{"compound": "AgRhS2", "space_group": "R-3m, No. 166", "method": "LDA", "directionally averaged hole effective mass (harmonic mean) [m0]": 0.885}
{"compound": "Sr2SbCl", "space_group": "R-3m", "method": "GGA-PBEsol", "remark": "doubtful", "average high-frequency dielectric constant": 7.035, "long-wavelength refractive index n∞ averaged over polarisation directions": 2.652}
{"compound": "Pd5Ge", "space_group": "R32, No. 155", "method": "r²SCAN", "mass density [g/cm^3]": 11.31, "mean nearest-neighbour distance [angstrom]": 2.732, "unit-cell parameter a [angstrom]": 4.745, "cell parameter along the c axis [angstrom]": 13.66, "average distance from the Ge site to its 12 nearest neighbors [angstrom]": 2.754}
{"compound": "AgCuPS4", "space_group": "I-4", "system": "-3% biaxial strain in the (001) plane", "method": "r²SCAN", "remark": "without LO-TO splitting", "ω_max(Γ) [cm^-1]": 529}